Computed values

Compound	Symmetry	System	Theory	Magnetic moment [μB per atom]
Mn2PbF6	P-31m	spins antiparallel between neighbouring (11-20) planes	SCAN+rVV10	0.00